Computed values

RPBE run on 2H-MoS2 [P63/mmc], C on S's site next to Cl on S's site, 2H polytype, at the measured lattice, charge -1, C3v symmetry finished: mean distance from C to 3 Mo neighbours (for the defect's C) = 2.003 Å